The reaction H* + H* → H2(g) (recombinative desorption) at neighbouring atoms of two dimers in one row (Si-H and Si-H) on otherwise clean Si(001)-2×1 at ε∥ = −3.0% (2.22 nm² cell) was studied in transition-state theory on RPBE//r2SCAN+rVV10 (remark: r2SCAN+rVV10 missed its lab check on barriers; a state with two lone dangling bonds may have a lower, spin-polarized form), where its log10 of the rate constant of crossing the barrier in s⁻¹ (400 °C) equals 1.5, its log10 of the rate constant of crossing the barrier in s⁻¹ (600 °C) equals 4.2, its log10 of the rate constant of crossing the barrier in s⁻¹ (800 °C) equals 6.0 and its log10 of the rate constant of crossing the barrier in s⁻¹ (1000 °C) equals 7.1.